tetragonal Al$_3$Cu$_4$Hf in P4/mmm
functional: PBEsol
density of states within about 0.2 eV of the Fermi level: 0.291 states/eV per atom
shear modulus (Hill average): 63.03 GPa
Young's modulus (Hill average): 163.8 GPa
elastic constant C11: 241.4 GPa
elastic constant C12: 66.13 GPa
elastic constant C13: 105.0 GPa

tetragonal SnZr in P4/mmm
functional: PBEsol
density of states within about 0.2 eV of the Fermi level: 0.530 states/eV per atom
Drude plasma energy (mean over directions): 5.292 eV
Drude plasma energy (in the basal plane): 5.658 eV
Drude plasma energy (along c): 4.470 eV
resistivity times mean free path, ρλ (mean over directions): 12.69 10⁻¹⁶ Ω m²
resistivity times mean free path, ρλ (in the basal plane): 11.38 10⁻¹⁶ Ω m²

trigonal ordered Sn$_{0.375}$Ge$_{0.25}$Si$_{0.375}$ in P3m1
functional: WC
density of states within about 0.2 eV of the Fermi level: 0.179 states/eV per atom

tetragonal Ba$_2$Mg in I4/mmm, lattice parameters set to Ba$_2$Al values
functional: WC
density of states within about 0.2 eV of the Fermi level: 1.365 states/eV per atom
mean Fermi velocity: 3.131 10⁵ m/s